Calculations on the insertion ScBr₃(g) + SiHCl(g) → Sc(SiHBrCl)Br₂(g) with ωB97X-D3(BJ) (remark: a species has a lower isomer; the bond is only partly broken in the product) yield a Hirshfeld charge on the Sc in the product of 0.40 e and a Hirshfeld charge on the Si in the product of 0.19 e.